Computed values

PBEsol (partly with r²SCAN force constants) + T-matrix and Boltzmann transport predicts that Co on a lattice site in diamond (carbon) (charge -2, 3 unpaired electrons, no free-carrier scattering, 1e20 defects/cm³) (remark: the same calculation in r2SCAN missed its lab check on dopants that give free carriers; leaves out scattering by the defect's spin or reorientation; from a small supercell, whose images affect the defect strongly) has an average rate of phonon scattering by defects at 4 THz of 1.5 ns⁻¹, an average rate of phonon scattering by defects at 6 THz of 23 ns⁻¹, an average rate of phonon scattering by defects at 8 THz of 690 ns⁻¹, an average rate of phonon scattering by defects at 12 THz of 69 ns⁻¹, an average rate of phonon scattering by defects at 16 THz of 140 ns⁻¹ and an average rate of phonon scattering by defects at 24 THz of 110 ns⁻¹. HSE06 (partly with r²SCAN force constants) + T-matrix and Boltzmann transport gives C at an interstitial site in α-aluminium oxide (charge -2, no free-carrier scattering, 1e20 defects/cm³) (remark: the same calculation in r2SCAN missed its lab check on dopants that give free carriers; the defect's scattering is probably a little low) an average rate of phonon scattering by defects at 2 THz of 2.8 ns⁻¹, an average rate of phonon scattering by defects at 3 THz of 25 ns⁻¹, an average rate of phonon scattering by defects at 4 THz of 200 ns⁻¹, an average rate of phonon scattering by defects at 6 THz of 210 ns⁻¹, an average rate of phonon scattering by defects at 8 THz of 190 ns⁻¹ and an average rate of phonon scattering by defects at 12 THz of 220 ns⁻¹. r²SCAN + T-matrix and Boltzmann transport predicts that Se replacing O in beta-gallia (C2/m) (threefold (two octahedral Ga neighbors) O site, charge +2, Se relaxed off the site, no free-carrier scattering, 1e20 defects/cm³) (remark: this method missed its lab check on dopants that give free carriers; the defect's scattering is probably a little low) has an average rate of phonon scattering by defects at 1.5 THz of 15 ns⁻¹, an average rate of phonon scattering by defects at 2 THz of 94 ns⁻¹, an average rate of phonon scattering by defects at 3 THz of 110 ns⁻¹, an average rate of phonon scattering by defects at 4 THz of 130 ns⁻¹ and an average rate of phonon scattering by defects at 6 THz of 140 ns⁻¹. HSE06 (partly with r²SCAN force constants) + T-matrix and Boltzmann transport predicts that H replacing N in cubic boron nitride (neutral, H relaxed off the site, 1e20 defects/cm³) (remark: the same calculation in r2SCAN missed its lab check; from a small supercell, whose images affect the defect strongly; rough, as a distortion around the defect is nearly unstable) has an average rate of phonon scattering by defects at 3 THz of 0.86 ns⁻¹, an average rate of phonon scattering by defects at 4 THz of 3.1 ns⁻¹, an average rate of phonon scattering by defects at 6 THz of 23 ns⁻¹, an average rate of phonon scattering by defects at 8 THz of 140 ns⁻¹, an average rate of phonon scattering by defects at 12 THz of 290 ns⁻¹ and an average rate of phonon scattering by defects at 16 THz of 160 ns⁻¹. r²SCAN + T-matrix and Boltzmann transport predicts that interstitial As in MgO (Fm-3m) (charge -1, no free-carrier scattering, 1e20 defects/cm³) (remark: this method missed its lab check on dopants that give free carriers; the defect's scattering is probably a little low) has an average rate of phonon scattering by defects at 2 THz of 32 ns⁻¹, an average rate of phonon scattering by defects at 3 THz of 480 ns⁻¹, an average rate of phonon scattering by defects at 4 THz of 720 ns⁻¹, an average rate of phonon scattering by defects at 6 THz of 340 ns⁻¹, an average rate of phonon scattering by defects at 8 THz of 260 ns⁻¹ and an average rate of phonon scattering by defects at 12 THz of 350 ns⁻¹. r²SCAN + T-matrix and Boltzmann transport gives Sn replacing In in ZnInGaO<sub>4</sub> (IGZO) (R3m) (ordered model, charge +1, no free-carrier scattering, 1e20 defects/cm³) (remark: this method missed its lab check on dopants that give free carriers; the defect's scattering is probably a little low; the real, disordered material conducts heat much less well) an average rate of phonon scattering by defects at 1.5 THz of 0.18 ns⁻¹.